First-principles data

crystal; symmetry; theory; result; observed
β-MoB; Cmcm; DFT (r2SCAN); enthalpy of formation -0.52 eV per atom; MoB (phase not stated): formation enthalpy = -21 kcal/mol (298 K)
MgMnN2; R-3m; DFT (r2SCAN); bulk elastic modulus 218 GPa; -